{"formula": "Sn2Rh", "sg": "I4/mcm, No. 140", "case": "Cd atom occupying a Sn lattice site, 1-in-16 replacement", "xc": "r2SCAN meta-GGA", "cell parameter a [Å]": 6.447, "c lattice constant [Å]": 5.677, "⟨d⟩ from the doped site to its 15 NNs [Å]": 3.224, "lattice volume change on a per-atom basis [%]": -0.178}
{"formula": "TiZrPb2O6", "sg": "Cm, No. 8", "xc": "r2SCAN meta-GGA", "cell parameter a [Å]": 5.967, "cell length b [Å]": 5.804, "c lattice constant [Å]": 7.977}
{"formula": "Hf5Si3", "sg": "P6_3/mcm, No. 193", "case": "Sb atom occupying a Si lattice site, 1-in-12 replacement", "xc": "r2SCAN meta-GGA", "cell parameter a [Å]": 7.901, "c lattice constant [Å]": 5.503, "⟨d⟩ from the doped site to its 11 NNs [Å]": 2.964, "lattice volume change on a per-atom basis [%]": 1.547}
{"formula": "Ba4PbTe5", "sg": "I4/mmm", "xc": "HSE06 hybrid DFT", "cell parameter a [Å]": 4.914, "c lattice constant [Å]": 34.73, "D_calc [g/cm3]": 5.523, "average nearest-neighbour interatomic distance [Å]": 3.410, "Ba–neighbour distance averaged over the 6 closest atoms [Å]": 3.485}
{"formula": "Mo13W2", "sg": "P-1, No. 2", "xc": "r2SCAN meta-GGA", "cell parameter a [Å]": 5.226, "cell length b [Å]": 7.051, "c lattice constant [Å]": 7.054, "D_calc [g/cm3]": 11.41, "average nearest-neighbour interatomic distance [Å]": 2.726, "separation of the closest pair of atoms [Å]": 2.726}
{"formula": "AgPd4", "sg": "C2/m, No. 12", "xc": "r2SCAN meta-GGA", "cell parameter a [Å]": 4.837, "cell length b [Å]": 13.95, "c lattice constant [Å]": 2.778}
{"formula": "rhombohedral AlBiO3", "case": "Te atom occupying an Al lattice site, 1-in-8 replacement", "xc": "HSE06 hybrid DFT", "cell parameter a [Å]": 5.507, "c lattice constant [Å]": 13.52, "⟨d⟩ from the doped site to its 6 NNs [Å]": 2.273, "lattice volume change on a per-atom basis [%]": 6.378}
{"formula": "Nb3In", "sg": "Pm-3n", "case": "Ag substituting for In, 1 in 8", "xc": "r2SCAN meta-GGA", "cell parameter a [Å]": 5.296, "⟨d⟩ from the doped site to its 12 NNs [Å]": 2.950, "lattice volume change on a per-atom basis [%]": -0.569}
{"formula": "AgAuF5", "sg": "C2/c, No. 15", "case": "Cd atom occupying an Ag lattice site, 1-in-4 replacement", "xc": "r2SCAN+D3(BJ)", "cell parameter a [Å]": 6.317, "cell length b [Å]": 7.377, "c lattice constant [Å]": 8.008, "⟨d⟩ from the doped site to its 4 NNs [Å]": 2.233, "lattice volume change on a per-atom basis [%]": 1.399}
{"formula": "In3NAsSb", "sg": "Imm2, No. 44", "xc": "r2SCAN meta-GGA", "cell parameter a [Å]": 4.161, "cell length b [Å]": 4.182, "c lattice constant [Å]": 17.47}
{"formula": "WV4Ti", "sg": "F-43m, No. 216", "case": "Hf atom occupying a vanadium lattice site, 1-in-16 replacement", "xc": "r2SCAN meta-GGA", "cell parameter a [Å]": 7.062, "⟨d⟩ from the doped site to its 6 NNs [Å]": 2.616, "lattice volume change on a per-atom basis [%]": 2.367}
{"formula": "Cr2CaSe4", "sg": "P2/m, No. 10", "xc": "r2SCAN meta-GGA", "cell parameter a [Å]": 6.394, "cell length b [Å]": 3.782, "c lattice constant [Å]": 6.951}
{"formula": "BSi2P", "sg": "I-42d, No. 122", "xc": "HSE06 hybrid DFT", "cell parameter a [Å]": 4.952, "c lattice constant [Å]": 9.840, "D_calc [g/cm3]": 2.697, "average nearest-neighbour interatomic distance [Å]": 2.079, "B–neighbour distance averaged over the 4 closest atoms [Å]": 2.010}
{"formula": "GaIn3P2Sb2", "sg": "P3m1, No. 156", "case": "Sn atom occupying an In lattice site (next to 3 P and 1 Sb), with 16.7% tin", "xc": "r2SCAN meta-GGA", "cell parameter a [Å]": 4.371, "c lattice constant [Å]": 14.06, "⟨d⟩ from the doped site to its 4 NNs [Å]": 2.667, "lattice volume change on a per-atom basis [%]": 1.111}
{"formula": "AgCu", "sg": "P4/nmm", "xc": "r2SCAN meta-GGA", "cell parameter a [Å]": 2.864, "c lattice constant [Å]": 14.02, "D_calc [g/cm3]": 9.896, "average nearest-neighbour interatomic distance [Å]": 2.620, "separation of the closest pair of atoms [Å]": 2.461, "measured": "AgCu (amorphous): density = 9.75 g/cm³ (metallic glass)"}
{"formula": "Mo2S3Te", "sg": "Pmc2_1, No. 26", "xc": "r2SCAN+rVV10", "cell parameter a [Å]": 3.261, "cell length b [Å]": 5.616, "c lattice constant [Å]": 13.15}